DFT results

GaSbO4 (space group P2/c) by MACE-MPA-0 (machine-learned potential) → shear modulus (Hill average) 90.20 GPa, Young's modulus (Hill average) 232.1 GPa, Poisson's ratio (Hill average) 0.286, longitudinal speed of sound in a polycrystal 6.848 km/s, transverse speed of sound in a polycrystal 3.746 km/s, elastic Debye temperature 559.2 K
ordered AlAs0.4Sb0.6 (space group Imm2, No. 44) by r2SCAN → lattice constant a 4.228 Å, lattice constant b 21.19 Å, lattice constant c 5.955 Å, density 4.047 g/cm³, mean distance to the nearest neighbour 2.541 Å
Mg6SnS8 (space group Fm-3m) by HSE06 → electron effective mass 0.35 electron masses
AlC2MoTi2 (space group P3m1, No. 156) by WC (remark: doubtful: it includes the strain energy of another functional's geometry) → formation energy -0.7 eV per atom